{"formula": "Y₂AsBi", "sg": "P4/mmm", "xc": "MS-B86bl", "mean atomic volume [Å3/atom]": 28.2}